Compound; Symmetry; Theory; Result
MgBeSi2P4; I-4, no. 82; LAK; "volumetric mass density 2.34 g/cm^3; formation energy ΔE_cp relative to the most competing phases 52 meV atom⁻¹"
Ti2AlSi3; Amm2; r²SCAN; "volumetric mass density 3.94 g/cm^3; formation energy ΔE_cp relative to the most competing phases 7 meV atom⁻¹; cohesive energy 5.05 eV atom⁻¹; DOS at E_F 0.33 per eV per atom"
CuAlTeS; Cc; r2SCAN+rVV10; "volumetric mass density 4.68 g/cm^3; formation energy ΔE_cp relative to the most competing phases 43 meV atom⁻¹; cohesive energy 4.01 eV atom⁻¹"
Y3Ni3Ga8; Cm, no. 8; GGA-PBEsol; "volumetric mass density 7.06 g/cm^3; DOS at E_F 0.47 per eV per atom"